Computed values

We ran r²SCAN on a Ce-for-Hf substitution in HZO (#2) (ordered alloy) (remark: this charge state isn't settled) and found that its shortest Ce–O separation, defect charge +2 is 2.12 Å and its displacement of Ce from the lattice site in charge state +2 is 0.13 Å.